A free-standing 2D crystal of rhombohedral chromium silicon telluride (space group R-3) (1 layer) was studied in DFT-LDA, where its ionisation energy equals 5.19 eV.

Within PBE+D3(BJ), the trigonal InGaNAs (11-20) surface (space group P3m1) (5.6 Å film) is found to have an ionisation energy of 5.05 eV.

Within DFT (PBEsol), a neutral missing sulfur atom (site 3 of 3) in a sheet of ordered Sn0.75Si0.25S2 (24-atom cell) (remark: doubtful) is found to have an ionisation energy of 5.76 eV.

Within PBE+D3, the orthorhombic ordered Mg0.25Zn0.75O (010) surface (space group Amm2) (7.9 Å film) is found to have an ionisation energy of 5.88 eV.